Simulation summary

At the DFT-r2SCAN level, a dilute Zn impurity in Y4C5 [No. 55] (remark: it replaces C; with a chemical potential of -0.58 eV for the replaced atom) shows an E_sol relative to the pure solute element of 1.56 eV. At the DFT-r2SCAN level, a dilute Hf impurity in tetragonal Mo5Si3 [No. 140] (remark: it replaces Mo; with a chemical potential of -0.31 eV for the replaced atom) shows an E_sol relative to the pure solute element of -1.03 eV.